Simulation summary

Task: estimate the DFT-r2SCAN result for La2CrCo3P4 (P-4m2) (remark: doubtful).
Answer: magnetic moment per atom 0.2 μ_B/atom

Q: What does HSEsol give for RuAu7 (Fm-3m)?
A: The electronic density of states near the Fermi level (within about 0.2 eV) is 0.511 states/eV per atom.